Q: What does RPA@r²SCAN give for Li2TeS (Cm) (remark: doubtful: the cell and its end members may not have kept one structure)?
A: The energy of mixing ΔE_mix (reference states: LiS and LiTe, both in space group P-1) is 35.70 meV atom⁻¹.